Simulation summary

Calculations on rhombohedral Ca4CdSe5 [R3m, #160] with r²SCAN+rVV10 yield a density of 3.31 g/cm³, an energy above competing phases of 297 meV/atom and a cohesive energy of 4.09 eV/atom. Calculations on monoclinic Na2CeCu2Te4 [C2/m, #12] with r²SCAN+rVV10 yield a density of 5.57 g/cm³, an energy above competing phases of 36 meV/atom, a cohesive energy of 3.65 eV/atom and a states at Fermi level of 0.47 per eV per atom. Calculations on triclinic Cu7AuP16 [P1, #1] with r2SCAN yield a density of 4.82 g/cm³, an energy above competing phases of 20 meV/atom and a cohesive energy of 3.69 eV/atom. Calculations on orthorhombic Sc4S3 [Cmmm, #65] with r²SCAN+rVV10 yield a density of 3.45 g/cm³, an energy above competing phases of 11 meV/atom, a cohesive energy of 5.57 eV/atom and a states at Fermi level of 0.47 per eV per atom. Calculations on Ta3Te2 [I4/mmm] with LDA yield a density of 12.39 g/cm³, an energy above competing phases of -1 meV/atom and a states at Fermi level of 0.46 per eV per atom. With r²SCAN+U, we obtain for tetragonal Sr2MnSbO6 [I4/m, #87] a density of 5.95 g/cm³. With r2SCAN, we obtain for orthorhombic Ni5Zn2Si [Cmmm, #65] a density of 8.50 g/cm³, an energy above competing phases of 39 meV/atom, a cohesive energy of 4.17 eV/atom and a states at Fermi level of 0.29 per eV per atom. Calculations on tetragonal strontium chromate [I41/a, #88] with r2SCAN yield a density of 4.07 g/cm³, an energy above competing phases of 14 meV/atom and a cohesive energy of 5.30 eV/atom. As measured, SrCrO4 (monoclinic, P21/c) has a density of 3.84 g/cm³. With r²SCANh, we obtain for monoclinic NiIn8As7S32 [C2, #5] a density of 3.36 g/cm³ and an energy above competing phases of 141 meV/atom. With r²SCAN+rVV10, we obtain for WCd11As24 [C222] a density of 6.05 g/cm³, an energy above competing phases of 105 meV/atom, a cohesive energy of 2.70 eV/atom and a states at Fermi level of 0.08 per eV per atom. With r2SCAN, we obtain for half-Heusler LiAlSi a density of 1.99 g/cm³, an energy above competing phases of -102 meV/atom and a cohesive energy of 3.53 eV/atom. Calculations on orthorhombic Fe2Pd6Cu [Fmmm, #69] with r2SCAN yield a density of 10.64 g/cm³, an energy above competing phases of -2 meV/atom, a cohesive energy of 4.37 eV/atom and a states at Fermi level of 0.55 per eV per atom.